| Formula | Symmetry | System | Method | Change in volume [%] |
|---|---|---|---|---|
| CoRuSi4 | R-3m | under an applied pressure of 4 GPa | DFT-PBEsol | -2.025 |
| BiClMn2 | P3m1 | under an applied pressure of 1.5 GPa | DFT-PBE | -4.394 |
| Al2HfO6Sr | P4/mmm | under an applied pressure of 6 GPa | DFT-PBE | -2.856 |
| O4TaY | P-4m2 | under an applied pressure of 3 GPa | DFT-PBE | -1.752 |
| AsIW | P-6m2 | under an applied pressure of 4 GPa | PBE+D3(BJ) | -4.300 |
| BiC2Nb | P6_3mc | under an applied pressure of 2 GPa | PBE+D3(BJ) | -3.387 |
| Cd2S4SeZn3 | R3m | under an applied pressure of 0.5 GPa | DFT-r2SCAN | -0.724 |
| PtReSe4 | P3m1 | under an applied pressure of 1.5 GPa | rev-vdW-DF2 | -3.364 |
| C3Nb2W | P-3m1 | under an applied pressure of 2.5 GPa | DFT-PBE | -0.764 |
| CNRuTi | P6_3mc | under an applied pressure of 6 GPa | DFT-r2SCAN | -3.826 |
| In8WSSe6 | P3m1 | at 0.5 GPa | r2SCAN+rVV10 | -1.484 |
| CsLaCl4 | R-3m | at 3 GPa | DFT-PBEsol | -9.325 |
| NbO6Sr2Ti | P4/mmm | under an applied pressure of 16 GPa | DFT-PBEsol | -7.082 |
| Co2NiSi6 | P-3m1 | at 12 GPa | DFT-r2SCAN | -5.359 |
| Mg2SnSiN4 | I-4 | at 2 GPa | DFT-PBEsol | -1.269 |
| AgCu2Al | R3m | at 6 GPa | DFT-r2SCAN | -3.964 |
| PbSZr | P4/nmm | under an applied pressure of 1 GPa | DFT-PBEsol | -1.046 |
| Bi4GeTe7 | P-3m1 | under an applied pressure of 4 GPa | rev-vdW-DF2 | -8.171 |
| MoReS4 | P-3m1 | under an applied pressure of 2 GPa | PBE+D3(BJ) | -3.234 |
| AlCoO3 | R-3 | under an applied pressure of 6 GPa | DFT-PBEsol | -2.212 |
| HfO2 | P4_2/nmc | under an applied pressure of 5 GPa | DFT-PBE | -2.632 |
| Al5As3GaP3 | P3m1 | under an applied pressure of 4 GPa | DFT-r2SCAN | -4.356 |
| Al2B4N5P | P3m1 | under an applied pressure of 3 GPa | r2SCAN+D3(BJ) | -8.893 |
| Ga4Al3PAs6 | R3m | at 3 GPa | DFT-PBEsol | -3.731 |
| Al4As2NP | R3m | under an applied pressure of 6 GPa | DFT-r2SCAN | -5.630 |
| BiS2Tl | R-3m | under an applied pressure of 2 GPa | DFT-r2SCAN | -3.917 |
| Co2PdRuSi8 | P4/mmm | under an applied pressure of 4 GPa | DFT-PBE | -2.433 |
| In2PSb | R3m | at 2 GPa | DFT-PBE | -3.967 |
| Al3In2NP4 | R3m | under an applied pressure of 6 GPa | DFT-PBEsol | -6.150 |
| F4Ge3P4Zn3 | Imm2 | under an applied pressure of 3 GPa | DFT-PBE | -10.11 |
| O5Ta2 | I4/mmm | under an applied pressure of 5 GPa | DFT-PBEsol | -3.170 |
| rhombohedral FeLaO3 | - | under an applied pressure of 2 GPa | DFT-PBEsol | -1.085 |